Computed values

compound; case; functional; remark; result
H3PO4-facilitated rupture of the Si–N linkage Si(OH)2-NH by H2O in a cyclic Si(OH)2NH(SiH2NH) cluster model of silicon nitride under aqueous conditions; explicit solvation by 3 further H2O, 1 mol dm⁻³ etchant, by an associative mechanism; ωB97M-V/C-PCM//B3LYP-D4; "this method missed its lab check; the change with temperature is unreliable; ωB97M-V's Si-N barriers are far below those from measured etch rates"; "log10 of the Eyring rate per bond in s⁻¹ (80 °C, 1 mol/L of etchant) 8.7; log10 of the Eyring rate per bond in s⁻¹ (160 °C, 1 mol/L of etchant) 7.7"
one Ir atom on free-standing single-layer 1H-MoS2 with a lone substitutional Nb on one Mo position; in its adsorbed configuration; r2SCAN+rVV10; -; "Bader charge of Ir 0.27 e; Hirshfeld moment of Ir 1.18 μB; net spin moment 2 μB; shortest Ir-S distance 2.26 Å; shortest Ir-Nb distance 2.72 Å"
amorphous In-Ga-Zn oxide (In:Ga:Zn = 4:2:3); "O atom (bonded to 3 In; 3.62 Å from the defect) at interstitial H (charge -1; as H on metal; nearest metals In at 1.7 Å, In at 2.4 Å, In at 3.1 Å, Zn at 3.3 Å and Zn at 3.6 Å)"; HSE06 on r2SCAN geometries; "such values missed their lab check; a learned potential made the glass; usually not the lowest form at this charge"; quadrupole coupling C_Q of ¹⁷O 6.49 MHz
bixbyite In2O3; Zn_In, In site with C2 symmetry, charge state -1, free-carrier scattering neglected, defect concentration 1 × 10²⁰ cm⁻³; PBEsol (partly with r2SCAN force constants) + T-matrix and Boltzmann transport; the same calculation in r2SCAN missed its lab check on dopants that give free carriers; lattice thermal conductivity at 300 K (with only the defect's mass change) 12.6 W/(m K)